Q: What does r2SCAN give for sodium niobium oxide (R3c)?
A: The net magnetic moment μ is 0.00 Bohr magnetons per atom.

Task: estimate the r2SCAN result for Al₈Fe₄Mn (I-42m).
Answer: net magnetic moment μ 0.00 Bohr magnetons per atom

Task: estimate the r2SCAN+D4 result for lutetium(III) hydroxide (P1).
Answer: net magnetic moment μ 0.00 Bohr magnetons per atom

Q: What does r2SCAN give for Ni₇Sc₄Si₆ (Im-3m)?
A: The net magnetic moment μ is 0.00 Bohr magnetons per atom.